Simulation summary

crystal & space group & theory & volume per atom [Å³/atom] \\
\hline
ZnAuF6 & P21/c & r2SCAN meta-GGA & 13.4 \\